Calculated properties

Cd2SrBr5Cl (space group Cm) / DFT-r2SCAN / E_f -1.64 eV per atom
Rh3Y2LaC6 (space group C2) / DFT (LDA) (remark: doubtful: it includes the strain energy of another functional's geometry) / E_f -0.33 eV per atom
InMo3 (space group P4/mmm) / DFT-r2SCAN / E_f 0.24 eV per atom
InGa3AsSb3 (space group Cm) / DFT-HSE06 / E_f 0.02 eV per atom
Ba2Cd2O2SeTe (space group P3m1) / DFT-PBEsol / E_f -1.62 eV per atom
SrMg5Te6 (space group C2/m) / DFT-HSE06 / E_f -1.11 eV per atom
Ti6Li2ZnSn3 (space group C2/m) / PET-OMat-S (machine-learned potential) / E_f -0.22 eV per atom
ordered In0.8Ga0.2P0.8As0.2 (space group Imm2) / DFT-HSE06 / E_f -0.35 eV per atom